Simulation summary

[Zr(C4H4O5)(OH)2(H2O)2](aq), distorted pentagonal bipyramidal, singlet, ligand bound by 1 alcohol OH and 2 carboxyl O, protonated at coordinated alcohol O; ligand, in any protonation state: L-malate by ωB97M-V/SMD//B3LYP-D4 with no outer waters → largest Wiberg index between zirconium and any aqua ligand 0.33